{"formula": "the reaction HI* → H* + I* on Si-terminated ZrSi2(021) (axes c < a < b)", "xc": "rev-vdW-DF2", "remark": "the saddle is mainly another motion than the bond's breaking", "d(I–H) at the transition state for the bond being cleaved [Å]": 1.71, "abs(ν_imag) at the TS, rigid slab [cm-1]": 370, "net Bader charge on the adsorbate in the activated complex [e]": -0.05, "change in forward activation energy on including zero-point energy [eV]": -0.04}
{"formula": "the reaction HI* → H* + I* on Mo(110) precovered with 1.7 C6H6 per nm²", "case": "1.75 nm² cell", "xc": "rev-vdW-DF2", "d(I–H) at the transition state for the bond being cleaved [Å]": 1.85, "abs(ν_imag) at the TS, rigid slab [cm-1]": 321, "net Bader charge on the adsorbate in the activated complex [e]": -0.30, "change in forward activation energy on including zero-point energy [eV]": -0.03}